the aqueous cleavage of the Si-N bond of Si(OH)3-NH2 (a cluster model of silicon nitride) by H3PO4, 2 further explicit waters, etchant at 1 mol/L, associative path by B3LYP-D4/C-PCM (remark: this method missed its lab check; ωB97M-V's Si-N barriers are far below those from measured etch rates) → Gibbs free energy at 25 °C of the upper point relative to the lower point (points taken from the ωB97M-V barrier) 18.5 kJ/mol
aqueous-phase Ge–H scission of GeH3-H by HF, microsolvated by 3 additional H2O, c(etchant) = 1 mol/L, direct path without an adduct by B3LYP-D4/C-PCM (remark: this method missed its lab check; ωB97M-V's barriers for Ge and SiGe are far above those from measured etch rates) → Gibbs free energy at 25 °C of the upper point relative to the lower point (points taken from the ωB97M-V barrier) 142.0 kJ/mol
HF2⁻ attack on a Ge(GeH3)2(OH)-SiH3 cluster representing SiGe with Ge–Si bond rupture in aqueous medium, microsolvated by 3 additional H2O, c(etchant) = 1 mol/L, direct path without an adduct by B3LYP-D4/C-PCM (remark: this method missed its lab check; ωB97M-V's barriers for Ge and SiGe are far above those from measured etch rates) → Gibbs free energy at 25 °C of the upper point relative to the lower point (points taken from the ωB97M-V barrier) 160.2 kJ/mol
Si-Si bond cleavage in Si(SiH3)2(OH)-SiH3 (a cluster model of silicon) by HF in aqueous solution, 1 further explicit water, etchant at 1 mol/L, associative path by B3LYP-D4/C-PCM (remark: this method missed its lab check; a lower path may exist) → Gibbs free energy at 25 °C of the upper point relative to the lower point (points taken from the ωB97M-V barrier) 144.8 kJ/mol